DFT results

At the LDA level, AlIn2Ga9Se12 (space group P31m) (remark: doubtful: it includes the strain energy of another functional's geometry) shows a mixing energy relative to InGa₃Se₄ and AlGa₃Se₄ in the P3m1 structure of -4.575 meV per atom.